DFT results

Crystal & Symmetry & Functional & Result \\
\hline
Y$_2$NiPd & Pmc2$_1$ & r2SCAN & field gradient Vzz (Ni) -2.72 ×10²¹ V/m²; field gradient's asymmetry (Ni) 0.61; quadrupole coupling size (Ni) 10.7 MHz; highest NQR line (Ni) 5.65 MHz; field gradient Vzz (Pd) -8.14 ×10²¹ V/m²; field gradient's asymmetry (Pd) 0.63 \\
Rb$_6$AuH$_3$Cl$_2$ & C2/m & r2SCAN+rVV10 & field gradient Vzz (Cl) 0.84 ×10²¹ V/m²; field gradient's asymmetry (Cl) 0.01; quadrupole coupling size (Cl) 1.66 MHz; highest NQR line (Cl) 0.830 MHz \\
Rh2InGa & P4/mmm & r2SCAN & field gradient Vzz (Rh) 1.58 ×10²¹ V/m²; field gradient's asymmetry (Rh) 0.00; field gradient Vzz (In) -3.90 ×10²¹ V/m²; field gradient's asymmetry (In) 0.00; quadrupole coupling size (In) 72.9 MHz; highest NQR line (In) 12.1 MHz \\
C3H8CaNO7P & P21, monoclinic & r2SCAN+rVV10 & field gradient Vzz (N) 2.51 ×10²¹ V/m²; field gradient's asymmetry (N) 0.81; quadrupole coupling size (N) 1.24 MHz; highest NQR line (N) 1.18 MHz \\
Sc2IrPt & P4/mmm & r2SCAN & field gradient Vzz (Sc) -1.24 ×10²¹ V/m²; field gradient's asymmetry (Sc) 0.24; quadrupole coupling size (Sc) 6.61 MHz; highest NQR line (Sc) 1.41 MHz \\
Ca$_3$Pd$_2$ & R$\bar{3}$ & r2SCAN & field gradient Vzz (Pd) -6.75 ×10²¹ V/m²; field gradient's asymmetry (Pd) 0.28; quadrupole coupling size (Pd) 108 MHz; highest NQR line (Pd) 31.8 MHz \\
Ca$_3$Pd$_{20}$Si$_6$ & Fm$\bar{3}$m & r2SCAN & field gradient Vzz (Si) 1.55 ×10²¹ V/m²; field gradient's asymmetry (Si) 0.00 \\
Ru$_2$RhAl$_3$ & Cmmm & r2SCAN & field gradient Vzz (Ru) -2.28 ×10²¹ V/m²; field gradient's asymmetry (Ru) 0.12; quadrupole coupling size (Ru) 25.4 MHz; highest NQR line (Ru) 7.59 MHz; field gradient Vzz (Rh) 5.14 ×10²¹ V/m²; field gradient's asymmetry (Rh) 0.15 \\